Compound & Space group & Functional & Volume [Å³ per atom] \\
\hline
trigonal AlIn2As3 & P3m1 & PET-OMAD-S+D3(BJ) (machine-learned potential) & 25.6 \\